Simulation summary

crystal	system	functional	remark	energy of segregation from the centre of the film (negative if exothermic) [eV per Al]
a free-standing (-111) film of 6 cation layers cut from monoclinic (P21/c) HfO2	with 2 H2O taken up on each face, doped with 2 Al for Hf and 1 O vacancy per 44 Å² cell, dopants in the second cation layer	LDA on r²SCAN+rVV10 geometries	the same calculation in r2SCAN+rVV10 missed its lab check	-0.437